DFT results

Task: estimate the r²SCAN result for tetragonal NaBaZr₂O₆ (space group P4/mmm, tetragonal).
Answer: density of electronic states g(E) within roughly 0.2 eV on either side of the Fermi level 0.571 states/eV per atom

Q: What does HISS give for rhombohedral Au₅Sn (space group R32, rhombohedral) (+1.5% uniaxial strain along [0001], other dimensions held)?
A: The theoretical band gap is 0.00 eV.
In experiments on unstrained Au5Sn (R32), the band gap is 0 eV (a metal, no gap).

Task: estimate the SCAN result for CrHfAs2 (space group P-3m1) (-1% biaxial strain in the (0001) plane).
Answer: magnetic moment per atom 0.00 Bohr magnetons per atom

Q: What does PET-OMAD-S (machine-learned potential) give for tetragonal LaPtIn₃ (space group I4mm, tetragonal) (+1% biaxial strain in the (001) plane) (remark: doubtful: it relaxed to a cell whose proportions differ from the given one's by over 8%)?
A: The E(ε) − E(0) is 1.533 meV atom⁻¹ and the avg. in-plane stress (+ = tension) is 0.987 GPa.

Task: estimate the r²SCAN result for rhombohedral Mg₂AsH (space group R3̄m, rhombohedral) (on the lattice of Mg2PH).
Answer: mean distance to the closest neighbouring atom 1.969 Å and As-site bond length averaged over the 6 nearest neighbours 2.587 Å

Task: estimate the r2SCAN+D3(BJ) result for orthorhombic BeCdO₂ (space group Pmn2₁, orthorhombic).
Answer: lowest optical phonon frequency at Γ (imaginary shown as negative) 71.86 1/cm, mean electronic dielectric constant ε∞ 4.408 and long-wavelength index of refraction (isotropic average) 2.100

Q: What does GGA-PBEsol give for tetragonal Na₂CdSnS₄ (space group I4̄, tetragonal)?
A: The mean electronic dielectric constant ε∞ is 4.631, the long-wavelength index of refraction (isotropic average) is 2.152 and the refractive index difference ne − no is 0.041.

Task: estimate the MACE-MPA-0 (machine-learned potential) result for TiTeS (space group Cm) (remark: doubtful: it includes the strain energy of another functional's geometry).
Answer: mixing energy relative to TiTe₂ and TiS₂ in the R3m structure -41.04 meV atom⁻¹

Task: estimate the r²SCAN result for tetragonal Ba₂Lu₂O₅ (space group P4/mmm, tetragonal) (+3% biaxial strain in the (001) plane, other dimensions held).
Answer: mean distance to the closest neighbouring atom 2.345 Å, shortest center-to-vertex distance in the Ba coordination polyhedron 2.857 Å and distance from barium to the furthest atom in its first coordination sphere 3.242 Å

Task: estimate the r2SCAN+SOC result for tetragonal CaAgCuSi₂ (space group I4̄m2, tetragonal) (at 1.5 GPa).
Answer: volume 17.3 Å³/atom

Task: estimate the GGA-PBEsol result for ZrTiN2 (space group P4/mmm).
Answer: volume 10.7 Å³/atom

Task: estimate the GGA-PBEsol result for monoclinic Rb₂LaBiTe₄ (space group P2/m, monoclinic).
Answer: volume 38.8 Å³/atom

Task: estimate the HISS+SOC result for triclinic CaLaZnNbO₆ (space group P1, triclinic).
Answer: volume 12.3 Å³/atom

Task: estimate the GGA-PBEsol result for MgScCu2 (space group Fm-3m).
Answer: lowest optical phonon frequency at Γ (imaginary shown as negative) 99.36 1/cm, electron-phonon coupling strength λ 0.374 and average distance an electron travels between collisions at 300 K 6.680 nm

Q: What does GGA-PBEsol give for cubic RbKNaP (space group F4̄3m, cubic)?
A: The volume is 27.7 Å³/atom.

Task: estimate the HSEsol result for tetragonal SnCd₄Se₅ (space group I4̄, tetragonal).
Answer: theoretical band gap 1.81 eV

Q: What does GW (G0W0 from PBE) give for PbTi2O5 (space group Pmmn) (at 3 GPa)?
A: The theoretical band gap is 3.96 eV.

Q: What does r²SCAN give for AgGeSb (space group P213)?
A: The formation energy per atom is 0.31 eV/atom.

Task: estimate the WC result for rhombohedral KSc₂BiO₆ (space group R3, rhombohedral) (at 8 GPa).
Answer: volume 12.8 Å³/atom

Task: estimate the revPBE0 result for K2NaInF6 (space group I4/m).
Answer: theoretical lowest direct bandgap 8.470 eV

Q: What does GAM give for Mg3Zn2O5 (space group R-3m) (+0.8% biaxial strain in the (0001) plane)?
A: The volume is 10.1 Å³/atom.

Q: What does GFN1-xTB (tight binding) give for Ga2AlPAs2 (space group P3m1) (-0.75% biaxial strain in the (0001) plane)?
A: The volume is 22.6 Å³/atom.

Task: estimate the r2SCAN+rVV10 result for rhombohedral Zr₃S₂SeTe₃ (space group R3, rhombohedral).
Answer: density of electronic states g(E) within roughly 0.2 eV on either side of the Fermi level 0.105 states/eV per atom, VRH shear modulus G 20.47 GPa, aggregate Young's modulus Y (VRH) 50.10 GPa, elastic constant C11 96.30 GPa, elastic constant C12 21.16 GPa and elastic constant C13 9.55 GPa

Q: What does r2SCAN+D3(BJ) give for hexagonal Ga₂TeS (space group P6₃mc, hexagonal) (+1.6% biaxial strain in the (0001) plane)?
A: The theoretical lowest direct bandgap is 0.992 eV.

Task: estimate the GGA-PBEsol result for monoclinic Cs₅HBr₃F (space group Cm, monoclinic).
Answer: VRH shear modulus G 5.32 GPa, aggregate Young's modulus Y (VRH) 13.68 GPa, highest Γ-point phonon frequency of the simulation cell 512.9 1/cm, mixing energy relative to Cs₅HF₄ and Cs₅HBr₄ in the C2/m structure 25.36 meV atom⁻¹, ν_VRH 0.284 and polycrystalline longitudinal sound velocity 2.127 km/s

Task: estimate the GGA-PBEsol result for monoclinic CsRbAuP (space group P2₁/m, monoclinic).
Answer: volume 31.8 Å³/atom

Task: estimate the r²SCAN result for Rh2CuAl9 (space group P-3m1).
Answer: density of electronic states g(E) within roughly 0.4 eV on either side of the Fermi level 0.412 states/eV per atom

Q: What does r²SCAN give for rhombohedral Zr₂VRe (space group R3̄m, rhombohedral)?
A: The density of electronic states g(E) within roughly 0.4 eV on either side of the Fermi level is 0.605 states/eV per atom, the VRH shear modulus G is 68.56 GPa, the aggregate Young's modulus Y (VRH) is 179.2 GPa, the elastic constant C11 is 243.3 GPa, the elastic constant C12 is 111.0 GPa and the elastic constant C13 is 111.0 GPa.

Q: What does GGA-PBEsol give for tetragonal Ir₅Ag (space group P4/mmm, tetragonal)?
A: The density of electronic states g(E) within roughly 0.4 eV on either side of the Fermi level is 0.914 states/eV per atom and the highest Γ-point phonon frequency of the simulation cell is 210.0 1/cm.

Q: What does WC give for trigonal RbKZn₂P₂ (space group P3̄m1, trigonal)?
A: The formation energy per atom is -0.44 eV/atom.

Task: estimate the HSE06+D3(BJ) result for rhombohedral Sc₂SiGeSe₆ (space group R3, rhombohedral).
Answer: CBM effective mass 0.71 m₀

Task: estimate the GGA-PBEsol result for orthorhombic InAlO₂ (space group Pna2₁, orthorhombic).
Answer: transverse sound velocity vt of the polycrystalline aggregate 2.546 km/s and Debye temperature from elastic wave velocities 331.9 K